Simulation summary

| Compound | Case | Method | Remark | Energy of the final state relative to the neutral site alone and H2 in the gas [eV] |
|---|---|---|---|---|
| non-defective Hf-O bond near the HfO2-on-GaAs(110) interface | 1.8 Å into the amorphous HfO2 from interface 1, the upper (110) face of GaAs against HfO2, total charge 0, reaction: Hf-O + H2 → Hf-H + H-O | r²SCAN | one path at one site in one model; the products have a lower arrangement; not checked against measurements | 1.26 |